Crystal	Space group	Case	Method	Remark	Result
the gas-phase dissociation SnCl3(OPh) → SnCl2(OPh) + Cl	-	-	r²SCAN-D4//ωB97X-D3(BJ)	not checked against measurements	D_0 3.26 eV
methyl-functionalized amorphous SiO2 (model of SiOCH) with 2.8 Si-CH3/nm² and 1.4 OH/nm²	-	reaction AsH3 → AsH2* + H* (with the H going to the surface's O, opening one of the surface's Si-O bonds), supercell area 1.45 nm², p_gas = 10 Pa	transition-state theory on HSE06-D3(BJ)//r²SCAN+rVV10	r2SCAN+rVV10 missed its lab check on sticking probabilities; a lower path may exist; one patch of a glass that a learned potential made; the slab may have a lower form; with estimated vibrations	lg(k/s⁻¹) for the reaction starting from the adsorbed state, 250 °C -14.0
diamond-cubic Ge	Fd-3m	vacancy of Ge next to interstitial F, at the measured lattice, charge -2, spin 1/2, about C1 symmetry, nucleus: Ge with 3 Ge at 2.46 to 2.52 Å and 1 F at 2.60 Å, with the most spin	r²SCAN on HSE06 geometries	probably depends on the cell's size; sensitive to the k-mesh; the isotropic part lacks core polarization	isotropic hyperfine coupling A_iso of the ⁷³Ge nucleus -208 MHz; ⁷³Ge anisotropic hf coupling A_aniso (A∥ = A_iso + 2A_aniso) -9.06 MHz
freestanding (001)-oriented HfO2 thin film 2 cation layers thick, cut from the ferroelectric orthorhombic Pca2_1 phase	-	c as polar axis, positive polar surface functionalized with OH⁻ and negative one with H⁺, areal density 1 per 26 Å² each	one-shot HSE06 on r²SCAN+rVV10 orbitals and geometries	not checked against measurements; sensitive to the arrangement of H; the k-mesh can miss a band edge	EA (bulk band edge, positive polar face) 1.52 eV; χ (bulk CBM, P⁻ surface) 1.20 eV